trigonal Cu2In3 (No. 164), tin incorporated on the indium sublattice (Sn_In) (11-fold site), substitution level 1/18; r2SCAN; average DOS within approximately ±0.4 eV of the Fermi level 0.328 states/eV per atom
monoclinic Ru3CoNi2 (No. 8), (010) slab, 5.2 Å slab; PBEsol; magnetic moment per atom 0.36 μ_B/atom
tetragonal NaSe2 (No. 122), sulfur incorporated on the selenium sublattice (S_Se) (4-fold site), substitution level 1/32; vdW-DF-cx (remark: doubtful: it includes the strain energy of another functional's geometry); energy of substitution -0.20 eV
Nb2W6Mo3 (C2/m), (100) surface, 14.2 Å film; r2SCAN+SOC (remark: doubtful: it includes the strain energy of another functional's geometry); specific surface energy 3.67 J m-2
orthorhombic BeZnS2 (No. 33), aluminum incorporated on the zinc sublattice (Al_Zn), substitution level 1/8; HSE06; computed widest DOS gap near the Fermi level EF 3.964 eV; computed energy separation between the highest filled and lowest empty states 0.000 eV
TiV3C2Ge2 (P3m1), neutral Ge-on-V antisite (site 2 of 3), 32-atom cell, from the pure elements; PET-MAD-S 1.6 (machine-learned potential); E_form 4.29 eV
orthorhombic YWN3 (No. 40), (010) slab, 7.2 Å slab; r2SCAN+SOC (remark: doubtful: it includes the strain energy of another functional's geometry); specific surface energy 1.09 J m-2
trigonal ScInAl2N4 (No. 156), oxygen incorporated on the nitrogen sublattice (O_N) (site 1 of 8), substitution level 1/32; mBEEF (remark: doubtful: it includes the strain energy of another functional's geometry); energy of substitution -2.13 eV